{"compound": "normal spinel cobalt gallate", "method": "HSE06", "calculated min. direct gap [eV]": 3.75, "density [g cm⁻³]": 5.99, "formation energy with respect to competing phases [meV per atom]": -46}